DFT results

HSE06 hybrid DFT run on alpha-Al2O3 in R-3c, C on O's site next to Y on Al's site, charge -1, spin 1/2, about C1 symmetry, nucleus: Al with 5 O at 1.88 to 2.09 Å and 1 C at 1.96 Å, 1.96 Å from the atom with the most spin (remark: the isotropic part lacks core polarization) finished: smallest-magnitude principal component of A(²⁷Al) = -17.0 MHz, ²⁷Al principal hyperfine constant Aii (middle in magnitude) = -23.5 MHz, principal ²⁷Al hyperfine coupling of largest magnitude = -24.2 MHz
HSE06 hybrid DFT run on wurtzite AlN in P63mc, Li on Al's site next to a vacancy of N, charge -2, spin 1/2, about Cs symmetry, nucleus: Al with 3 N at 1.92 to 1.96 Å, 2.99 Å from the atom with the most spin, mean of 2 alike (remark: the isotropic part lacks core polarization) finished: smallest-magnitude principal component of A(²⁷Al) = 69.5 MHz, ²⁷Al principal hyperfine constant Aii (middle in magnitude) = 73.6 MHz, principal ²⁷Al hyperfine coupling of largest magnitude = 113 MHz